{"formula": "NiPtCoMn", "sg": "Imma", "xc": "GGA-PBEsol", "remark": "doubtful", "E_mix (ref. Co2PtNi and Mn2PtNi, both Cmmm) [meV/atom]": -41.47}